At the r2SCAN+rVV10 level, the band of the scissor of BH2 bonded to Ge (one mode per cell) at the reacting site after the step BH3(g) → BH2* + H* (at neighbouring atoms of two dimers in one row (bare Si and bare Ge)) on clean Si(001)-(2×1) surface (supercell cross-section 2.4 nm²) (remark: the product may have lower forms) shows a harmonic wavenumber of 1112 cm-1 and a harmonic wavenumber with D in place of H of 846 cm-1.
According to r2SCAN+rVV10, the band of the Ge-H stretch of GeH bonded to three Ge (8 modes per cell) on Ge(100)-(2×1), with one H on each dimer atom (1.3 nm² cell) has a harmonic wavenumber (intensity-weighted mean) of 2062 cm-1, an anharmonic wavenumber (Morse estimate) of 1979 cm-1 and a harmonic wavenumber with D in place of H of 1468 cm-1.
At the RPBE at r2SCAN's lattice level, Hf replacing Si complexed with Si on the N site in beta-Si$_{3}$N$_{4}$ (P6$_{3}$/m) (charge +3, Cs symmetry, local vibrational mode: the 2nd highest of 3 found about its light atoms, mostly of atoms other than the defect's Si, in a phonon gap) (remark: its lab check passed, but had no case like this; further local modes may be missing; may lie within the host's longitudinal optical band) shows a harmonic wavenumber of 765 cm-1.
At the PBEsol at r2SCAN's lattice level, P on Hf's site in monoclinic HfO2 (P21/c) (charge +1, C1 symmetry, local vibrational mode: the 3rd highest of 4, mainly a stretch of O-P) (remark: its lab check passed, but had no case like this) shows a harmonic wavenumber of 924 cm-1.
According to RPBE at r2SCAN's lattice, Ca on Zr's site next to interstitial H in monoclinic ZrO2 (P21/c) (charge -1, C1 symmetry, local vibrational mode: the highest of 2, mainly a stretch of O-H) (remark: rough, as the stretch pulls hard on its neighbours) has a harmonic wavenumber of 3094 cm-1.
According to r2SCAN, a C interstitial defect in 2H-AlN (charge +4, C3v symmetry, local vibrational mode: the highest of 2, 2-fold degenerate) has a harmonic wavenumber of 1244 cm-1, a harmonic wavenumber (from the fewer displacements used to compare functionals) of 1246 cm-1 and a harmonic wavenumber (¹³C in place of ¹²C at the defect's C) of 1210 cm-1.
At the PBEsol level, a vacancy of W next to interstitial H in 2H-WSe2 (P63/mmc) (2H polytype, at the measured lattice, charge -1, C2v symmetry, local vibrational mode: the 2nd highest of 3) (remark: the ground state's spin is unsure; may depend on the cell's size and k-points) shows a harmonic wavenumber of 1219 cm-1.
At the ωB97X-D3(BJ) level, gaseous GaH3⁺ (doublet, in loosely held pieces, cation of: gallium trihydride) shows a harmonic wavenumber (mode 1 of 6 in ascending order) of 291 cm-1, a harmonic wavenumber (mode 2 of 6 in ascending order) of 507 cm-1, a harmonic wavenumber (mode 3 of 6 in ascending order) of 670 cm-1, a harmonic wavenumber (mode 4 of 6 in ascending order) of 698 cm-1, a harmonic wavenumber (mode 5 of 6 in ascending order) of 2134 cm-1 and a harmonic wavenumber (mode 6 of 6 in ascending order) of 2200 cm-1.
According to rev-vdW-DF2, the band of the O-H stretch of weakly hydrogen-bonded OH bonded to Si (5 modes per cell) on α-quartz SiO2(10-10) with 7.6 vicinal silanols per nm² (supercell cross-section 1.3 nm²) (remark: such values missed their lab check in r2SCAN+rVV10) has a harmonic wavenumber (intensity-weighted mean) of 3469 cm-1.
At the HSE06 at r2SCAN's lattice level, S on N's site next to interstitial H in wurtzite GaN (P63mc) (charge 0, Cs symmetry, local vibrational mode: the highest of 3, mainly a stretch of Ga-H) shows a harmonic wavenumber of 1881 cm-1.
At the ωB97X-D3(BJ) level, gaseous AlF2Br (name: bromodifluoroaluminium) shows a harmonic wavenumber (mode 1 of 6 in ascending order) of 161 cm-1, a harmonic wavenumber (mode 2 of 6 in ascending order) of 212 cm-1, a harmonic wavenumber (mode 3 of 6 in ascending order) of 255 cm-1, a harmonic wavenumber (mode 4 of 6 in ascending order) of 422 cm-1, a harmonic wavenumber (mode 5 of 6 in ascending order) of 816 cm-1 and a harmonic wavenumber (mode 6 of 6 in ascending order) of 945 cm-1.
According to rev-vdW-DF2, the band of the antisymmetric Mo-O stretch of O bonded to Mo (one mode per cell) at the reacting site after the step Si-H* + MoO2Cl2 → Si-MoO2Cl* + HCl on Si0.5Ge0.5(100)-(2×1), with one H on each dimer atom (1.2 nm² cell) (remark: one random arrangement of the alloy; the product may have lower forms) has a harmonic wavenumber of 941 cm-1.